DFT results

Compound & Symmetry & Theory & Density of states within about 0.2 eV of the Fermi energy [states/eV per atom] \\
\hline
CsTlI₃ & #221 & r²SCAN & 0.277 \\